Compound; Space group; Functional; Result
mercury(I) molybdate; P2/c, no. 13; r²SCAN+D4, averaged at 300 K; average effective mass of holes 0.96 mₑ
anti-Ruddlesden-Popper Sr4Sb2O; -; r2SCAN; mean atomic volume 30.6 Å3/atom